AlCu2Ta [P4mm]; HSE03; calculated energy gap 0.00 eV
Al5CoW [P4/mmm]; DFT (PBEsol); E_f -0.17 eV atom⁻¹
ordered NbS0.5Se1.5 [P3m1]; BEEF-vdW; calculated energy gap 0.00 eV
InGa3Te2Se2 [R3m]; HSE06+D3(BJ); mean atomic volume 27.1 Å³/atom
WH [P63/mmc], -3% biaxial strain in the (0001) plane; r2SCAN meta-GGA; electronic density of states near the Fermi level (within about 0.2 eV) 0.351 states/eV per atom; mean Fermi speed 5.108 10⁵ m/s; ΔE vs. the undeformed cell 30.95 meV/atom; average in-plane stress (tensile positive) -19.72 GPa
Al3As2Sb [P3m1], +2% biaxial strain in the (0001) plane; r2SCAN meta-GGA (remark: without LO-TO splitting); highest phonon wavenumber at q = 0 (without LO–TO splitting) 366 cm-1
ordered Pd5Zn0.5Cd0.5 [C2/m]; HISS; electronic density of states near the Fermi level (within about 0.4 eV) 0.698 states/eV per atom
Ni3In2Sn [P6/mmm]; r2SCAN meta-GGA; mean atomic volume 17.0 Å³/atom
rhombohedral graphite (C) [R-3m], -1% uniaxial strain along [11-20]; DFT-LDA (remark: without LO-TO splitting); highest phonon wavenumber at q = 0 (without LO–TO splitting) 1621 cm-1; vs expt.: unstrained C (diamond, Fd-3m): highest zone-centre phonon 1332 cm⁻¹ (single crystal, Raman)
RhNiMo2 [Pmm2], on the lattice of Mo2IrRh; mBEEF; calculated energy gap 0.00 eV
TiSc2N [Immm], on the lattice of Sc2ZrN; r2SCAN meta-GGA (remark: without LO-TO splitting); highest phonon wavenumber at q = 0 (without LO–TO splitting) 516 cm-1
AlInZnSe2S2 [C2]; HSE06 hybrid DFT; density ρ 4.140 g cm⁻³; mean nearest-neighbor separation 2.346 Å; a-axis lattice constant 7.917 Å; cell length b 10.69 Å; lattice parameter c 5.681 Å; angle β between the conventional lattice vectors a and c 134.3 °